Cs1 F4 K1 O2 W1 [Cm, monoclinic] by PET-MAD-S 1.6 (machine-learned potential) → arithmetic mean of the Voigt and Reuss shear moduli 9.46 GPa, Young's modulus E in the Hill approximation 24.10 GPa, max. Γ phonon freq. (computed cell) 887.0 cm-1, mixing enthalpy with respect to C2/m Cs2WO2F4 and C2/m K2WO2F4 16.54 meV/atom, VRH Poisson's ratio 0.273, polycrystalline P-wave velocity 2.516 km s⁻¹